Calculated properties

formula	space group	system	theory	remark	F vibrational energy ħω (lowest of three modes, frozen host lattice) [meV]	F LVM energy (middle of 3 modes, fixed host) [meV]	energy of the highest of the three local vibrational modes of F in a frozen host lattice [meV]
nickel disilicide (NiSi2)	#225	fluorine interstitial defect (F_{i}), lowest-energy site, F coordinated by 8 Si and 6 Ni	r2SCAN	-	26	26	26
vanadium monocarbide (VC)	#225	F trapped at a vacancy of C, 6 V and 12 C around the fluorine atom	r2SCAN	run without spin, though r2SCAN would give the crystal moments	31	31	31